At the GGA-PBE level, MnLiF$_{3}$ [Pna2$_{1}$] shows a density of 3.00 g/cm³, a decomposition energy (negative if stable) of 22 meV per atom and a cohesive energy of 4.35 eV per atom.

At the r²SCAN level, IrSc$_{2}$C$_{2}$ [I4/mmm] shows a density of 7.58 g/cm³, a decomposition energy (negative if stable) of 223 meV per atom, a cohesive energy of 6.58 eV per atom and a total density of states (TDOS) at E$_{F}$ of 0.55 per eV per atom.

At the r2SCAN+rVV10 level, SrTiNF3 [Cmc21] shows a density of 4.32 g/cm³, a decomposition energy (negative if stable) of 283 meV per atom and a cohesive energy of 5.55 eV per atom.

At the GGA-PBE level, BiAlSiO5 [C2/c] shows a density of 6.16 g/cm³, a decomposition energy (negative if stable) of 43 meV per atom and a cohesive energy of 5.61 eV per atom.